DFT results

r²SCAN predicts that Ba6Na (space group P-1) has a dNN(Na–Ba) of 4.11 Å and a NN Ba–Ba separation of 4.29 Å.

r2SCAN+rVV10 gives C14H12MnN6O6 (space group P21/c) an average spin moment ms per Mn site including the moments it induces of 5 Bohr magnetons.

r²SCAN predicts that Ce2PO2 (space group P-3m1) has a dNN(Ce–O) of 2.36 Å and a dNN(Ce–P) of 2.95 Å.

r2SCAN+rVV10 gives K2Ba2US6 (space group C2/m) an electron density-of-states effective mass of 29 m0, a Nc at 300 K of 4e+21 cm^-3, a CB1–CB2 separation of 0.32 eV, an effective mass of holes of 2.0 m0, a valence band DOS mass of 3.4 m0 and a VB effective density of states at 300 K of 1.6e+20 cm^-3.

r2SCAN+rVV10 predicts that C34H28Cl4Cu2N2O8 (space group P-1) has a valence-band separation Ev1 − Ev2 within the VBM spin channel of 0.46 eV.

r²SCAN gives ErPtIn (space group P-62m) a stiffness matrix element C11 of 165 GPa, a stiffness matrix element C12 of 99.6 GPa, a stiffness matrix element C13 of 97.9 GPa, a stiffness matrix element C33 of 126 GPa and a stiffness matrix element C44 of 53.9 GPa.

r²SCAN predicts that MoHfSi (space group Pnma) has a density of electronic states at εF of 0.38 per eV per atom.

r²SCAN gives Ga5ZnAg4 (space group C2/m) a stiffness matrix element C11 of 114 GPa, a stiffness matrix element C12 of 59.9 GPa, a stiffness matrix element C13 of 53.1 GPa, a stiffness matrix element C22 of 76.3 GPa, a stiffness matrix element C23 of 64.7 GPa and a stiffness matrix element C33 of 128 GPa.

r2SCAN+rVV10 predicts that Tl3Na2KI6 (space group C2/m) has an occupied I 5p band center relative to the valence band maximum of -1.53 eV.

r²SCAN gives CuTi4N2 (space group Cmcm) an interband contribution to ε2 at 0.5 eV of 47, an interband contribution to ε2 at 0.75 eV of 51, an interband contribution to ε2 at 1 eV of 32, an interband contribution to ε2 at 1.25 eV of 27, an interband contribution to ε2 at 1.5 eV of 25 and an interband contribution to ε2 at 2 eV of 19.

r2SCAN+rVV10 gives MoY6Sb2 (space group P-62m) a Mo spin moment magnitude (with SOC) of 0.60 Bohr magnetons and a total spin mag. moment incl. SO coupling of 0.71 μB per formula unit.

r2SCAN+U predicts that NiMgPbF6 (space group P-31c) has a Ni spin moment magnitude (with SOC) of 1.75 Bohr magnetons.